Formula  Space group  System  Method  Strain energy [meV atom⁻¹]  Average in-plane stress (tensile positive) [GPa]
In4NPAs2  Cm  -1% biaxial strain in the (001) plane  DFT-PBE  1.473  -0.960